Simulation summary

| compound | space group | system | method | result |
|---|---|---|---|---|
| Ca<sub>2</sub>AlO<sub>4</sub> | I4/mmm, #139 | - | r²SCAN+SOC | mean density of states in a window of roughly ±0.4 eV centred on E<sub>F</sub> 0.721 states/eV per atom |
| CoPtNiSi₃ | R3m, rhombohedral | Va_Pt⁰ defect, 24-atom cell | HSE12s | mean density of states in a window of roughly ±0.4 eV centred on E<sub>F</sub> 0.365 states/eV per atom |
| AlB2-type CrB2 | P6/mmm | P substituting for B, 25% P | BEEF-vdW | mean density of states in a window of roughly ±0.4 eV centred on E<sub>F</sub> 0.558 states/eV per atom; spin polarisation of the electronic states near the Fermi level 12.74 %; net spin magnetic moment per cell 2.801 Bohr magnetons; max. atomic spin moment m<sub>s</sub> 1.675 Bohr magnetons |
| CaPdPtGe<sub>2</sub> | Cmme, #67 | - | r2SCAN meta-GGA | mean density of states in a window of roughly ±0.4 eV centred on E<sub>F</sub> 0.450 states/eV per atom |
| ZnInGeAs<sub>3</sub> | Cm, #8 | - | optPBE-vdW | mean density of states in a window of roughly ±0.4 eV centred on E<sub>F</sub> 0.070 states/eV per atom |
| LaFe | R-3m, #166 | La-site Sc, sublattice concentration 1/14 | HISS | mean density of states in a window of roughly ±0.4 eV centred on E<sub>F</sub> 0.647 states/eV per atom; spin polarisation of the electronic states near the Fermi level -13.18 %; net spin magnetic moment per cell 27.76 Bohr magnetons; max. atomic spin moment m<sub>s</sub> 2.825 Bohr magnetons |
| L21 NbCo<sub>2</sub>Al | - | Al-site Hg, sublattice concentration 1/8 | GGA-PBEsol | mean density of states in a window of roughly ±0.4 eV centred on E<sub>F</sub> 0.530 states/eV per atom; spin polarisation of the electronic states near the Fermi level 25.11 %; net spin magnetic moment per cell 14.97 Bohr magnetons; max. atomic spin moment m<sub>s</sub> 0.981 Bohr magnetons |
| Ca<sub>3</sub>In<sub>12</sub>Sn | P4/mmm, #123 | In-site Mg (site 3 of 5), sublattice concentration 1/24 | r²SCAN+rVV10 | mean density of states in a window of roughly ±0.4 eV centred on E<sub>F</sub> 0.441 states/eV per atom |
| WPt<sub>6</sub>Zn | P4/mmm, #123 | neutral He interstitial, 32 atoms per supercell | GGA-PBEsol | mean density of states in a window of roughly ±0.4 eV centred on E<sub>F</sub> 0.546 states/eV per atom |
| Mg<sub>8</sub>YAg<sub>4</sub> | C2/m, #12 | Mg-site Cd (12-fold site), sublattice concentration 1/16 | rev-vdW-DF2 | mean density of states in a window of roughly ±0.4 eV centred on E<sub>F</sub> 0.494 states/eV per atom |
| ZrTa<sub>3</sub>Pt<sub>2</sub>Ge<sub>4</sub> | Cm, #8 | - | HSE06 hybrid DFT | mean density of states in a window of roughly ±0.4 eV centred on E<sub>F</sub> 0.281 states/eV per atom |
| Zn<sub>3</sub>GaAl<sub>12</sub> | P4/mmm, #123 | neutral antisite Ga on the Al sublattice (site 5 of 5), 32 atoms per supercell | GGA-PBEsol | mean density of states in a window of roughly ±0.4 eV centred on E<sub>F</sub> 0.395 states/eV per atom |